| formula | symmetry | case | functional | remark | result |
|---|---|---|---|---|---|
| InGe2NbO8 | I-4m2, tetragonal | - | r²SCAN | - | Fröhlich α (electrons) 3.04; stabilisation energy of the electron polaron 221 meV; electron polaron effective mass 3.4 m₀; mean polar LO phonon energy 70 meV |
| B33 HfNi | - | - | r²SCAN | - | highest phonon energy ħω_max 30 meV |
| Sr2CoO2Cl2 | I4/mmm, tetragonal | at 300 K | r2SCAN+U | - | lattice thermal conductivity along the a axis within a single 100 nm grain 4.2 W/mK; lattice thermal conductivity κL of an individual 100 nm crystallite along the b axis 4.2 W/mK; single-grain lattice thermal conductivity κl (c axis, 100 nm grain) 0.86 W/mK |
| manganese hydrazinium sulfate (Mn(N2H5)2(SO4)2) | P-1, triclinic | - | r2SCAN+U+rVV10 | - | vibrational free energy F_vib at T = 50 K 195 meV per atom; vibrational free energy F_vib at T = 100 K 194 meV per atom; vibrational free energy F_vib at T = 200 K 188 meV per atom; vibrational free energy F_vib at T = 298 K 178 meV per atom; vibrational free energy F_vib at T = 600 K 124 meV per atom; vibrational free energy F_vib at T = 1000 K 13 meV per atom |
| Cu2ZnGeTe3S | Cm, monoclinic | - | r2SCAN+rVV10 | - | electronic density of states N(EF) with SO coupling 0.014 per eV per atom |
| Fe(C4H4N8)(SCN)2·2H2O | P-1, triclinic | - | r2SCAN+rVV10 | - | r.m.s. amplitude of vibration of iron parallel to the a axis at 298 K 0.102 Å; rms displacement u_rms of Fe along [010] at T = 298 K 0.109 Å; rms vibrational amplitude of iron in the c direction at 298 K 0.097 Å; r.m.s. amplitude of vibration of carbon parallel to the a axis at 298 K 0.118 Å; rms displacement u_rms of C along [010] at T = 298 K 0.134 Å; rms vibrational amplitude of carbon in the c direction at 298 K 0.122 Å |
| CdGa4P4S | R3m, rhombohedral | - | r2SCAN + SOC | - | 900 K conductivity-to-relaxation-time ratio (undoped) 9.5e-05 ×10¹⁸ per Ω m s |
| Mg(ClO3)2·2H2O | P21/c, monoclinic | - | r2SCAN+rVV10 | - | avg. on-site spring constant k of Mg 172 N/m; avg. on-site spring constant k of H 274 N/m; avg. on-site spring constant k of Cl 811 N/m; avg. on-site spring constant k of O 360 N/m |
| CuFe2O2(PO4)2 | P21/c, monoclinic | - | r2SCAN+U | has imaginary modes; without LO-TO splitting | highest Γ-point phonon frequency 1074 cm⁻¹ |
| AsP3 | Cm, monoclinic | - | r2SCAN + SOC | The undoped crystal's own electrons and holes change the coefficient by 10 μV/K or more up to 10¹⁹ per cm³ at 300 K, up to 10²⁰ at 600 K and up to 10²⁰ at 900 K, and the second set's often at heavier doping and lower temperature too. Those values, of which some even have their sign reversed, hang on the gap, and on giving electrons and holes the same relaxation time. r2SCAN usually makes a gap too narrow. HSE06 gives these bands a gap of 0.55 eV | 300 K thermoelectric power (TEP) without doping -144 uV/K; 600 K thermoelectric power (TEP) without doping -115 uV/K; 900 K thermoelectric power (TEP) without doping -106 uV/K |
| Cu2InGaSe4 | I-42m | electrons | r2SCAN + SOC | The undoped crystal's own electrons and holes change the coefficient by 10 μV/K or more up to 10¹⁸ per cm³ at 600 K and up to 10¹⁹ at 900 K, and the second set's often at heavier doping and lower temperature too. Those values hang on the gap, and on giving electrons and holes the same relaxation time. r2SCAN usually makes a gap too narrow. HSE06 gives these bands a gap of 0.78 eV | maximum PF/τ at 300 K 1.6 ×10¹⁰ W/(m K² s); maximum PF/τ at 600 K 6.7 ×10¹⁰ W/(m K² s); maximum PF/τ at 900 K 15 ×10¹⁰ W/(m K² s) |
| stannite-type copper zinc germanium sulfide | - | - | HSE06 + SOC | - | 900 K thermoelectric power (TEP) without doping -447 uV/K |
| MoTeO6 | R-3, rhombohedral | - | r²SCAN | without LO-TO splitting | highest Γ-point phonon frequency 935 cm⁻¹ |
| Ba3Te4O11 | P-1, triclinic | - | r²SCAN | - | vibrational free energy F_vib at T = 50 K 53 meV per atom; vibrational free energy F_vib at T = 100 K 49 meV per atom; vibrational free energy F_vib at T = 200 K 33 meV per atom; vibrational free energy F_vib at T = 298 K 8 meV per atom; vibrational free energy F_vib at T = 600 K -107 meV per atom; vibrational free energy F_vib at T = 1000 K -317 meV per atom |
| RbCuC2 | P42/mmc, tetragonal | negative charge carriers (e⁻) | r2SCAN + SOC | - | Seebeck coefficient (1e+18 cm⁻³ doping, 900 K) -646 uV/K; Seebeck coefficient (1e+19 cm⁻³ doping, 900 K) -450 uV/K; Seebeck coefficient (1e+20 cm⁻³ doping, 900 K) -269 uV/K; Seebeck coefficient (1e+21 cm⁻³ doping, 900 K) -110 uV/K |
| Co2AlO4 | Imma, orthorhombic | at 300 K | r2SCAN+U | - | phonon thermal conductivity along the a axis 42 W/mK; κL along b 44 W/mK; lattice part of the thermal conductivity along c 42 W/mK |